1. AuCu3 [Pm-3m, no. 221], (111) cleavage, L1₂-ordered: r2SCAN (remark: this method missed its lab check; leaves out plastic flow and lattice trapping) Griffith mode-I fracture toughness (lowest over the crack front's directions) 0.67 MPa m^0.5, Griffith mode-I fracture toughness (highest over the crack front's directions) 0.68 MPa m^0.5